With PBEsol, we obtain for Au2PdIn3Sn6 (Cm) (biaxially strained by -1.5% in the (100) plane) a lattice constant a of 24.17 Å, a lattice constant b of 4.281 Å, a lattice constant c of 5.717 Å, a density of 8.743 g/cm³, a mean distance to the nearest neighbour of 2.791 Å and a shortest distance from Au to its first shell of neighbours of 2.798 Å.
With PBEsol, we obtain for YScAl2N4 (Pmm2) (Pmm2 order with 46% unlike pairs) a lattice constant a of 3.059 Å, a lattice constant b of 4.542 Å, a lattice constant c of 6.140 Å, a density of 4.747 g/cm³ and a mean distance to the nearest neighbour of 2.100 Å.
With PBE+D3(BJ), we obtain for W3MoS8 (P-6m2) (-1.5% biaxial strain in the (0001) plane) a lattice constant a of 3.105 Å, a lattice constant c of 24.35 Å, a density of 7.383 g/cm³, a mean distance to the nearest neighbour of 2.396 Å, a shortest distance from Mo to its first shell of neighbours of 2.390 Å and a longest distance from Mo to its first shell of neighbours of 2.390 Å.
Calculations on MnS (Cmc21) with PBE yield a lattice constant a of 3.901 Å, a lattice constant b of 6.631 Å, a lattice constant c of 6.402 Å, a density of 3.489 g/cm³ and a mean distance to the nearest neighbour of 2.368 Å. Measurements on MnS (Fm-3m) find a density of 4 g/cm³ (green form).
Calculations on Nb6Fe8Ni8Si7 (Fm-3m) with PBE yield a lattice constant a of 11.26 Å.
Calculations on ZrSnS2Se2 (P3m1) (+2% strain applied along the [1-100] axis) with PBE+D3(BJ) yield a lattice constant a of 3.771 Å, a lattice constant c of 11.74 Å, a density of 5.022 g/cm³, a mean distance to the nearest neighbour of 2.619 Å, a shortest distance from Sn to its first shell of neighbours of 2.600 Å and a longest distance from Sn to its first shell of neighbours of 2.714 Å.
With PBE+U, we obtain for MgCu2CrF7 (Imma) a lattice constant a of 7.400 Å, a lattice constant b of 10.79 Å and a lattice constant c of 7.242 Å.
With PBEsol, we obtain for CdZnSSe (R3m) (biaxially strained by +0.5% in the (0001) plane) a lattice constant a of 4.036 Å, a lattice constant c of 20.05 Å, a density of 5.087 g/cm³, a mean distance to the nearest neighbour of 2.443 Å, a shortest distance from Zn to its first shell of neighbours of 2.417 Å and a longest distance from Zn to its first shell of neighbours of 2.431 Å.
With PBE, we obtain for SnZrGe2Si2N8 (Pm) a lattice constant a of 8.267 Å, a lattice constant b of 3.149 Å, a lattice constant c of 8.305 Å, a density of 4.628 g/cm³, a mean distance to the nearest neighbour of 1.830 Å and a β of the conventional cell of 119.7 °.
Calculations on LuCr4Al8 (I4/mmm) (under 4 GPa pressure) with PBEsol yield a lattice constant a of 8.697 Å, a lattice constant c of 4.955 Å, a density of 5.306 g/cm³, a mean distance to the nearest neighbour of 2.564 Å and a mean distance from the Cr site to its 10 nearest neighbours of 2.546 Å.
Calculations on Mo7CrN8 (P3m1) with PBEsol yield a lattice constant a of 5.646 Å, a lattice constant c of 5.562 Å, a density of 9.039 g/cm³ and a mean distance to the nearest neighbour of 2.098 Å.
Calculations on Pr2Co7BP2 (P6/mmm) with PBE yield a lattice constant a of 5.220 Å and a lattice constant c of 13.57 Å.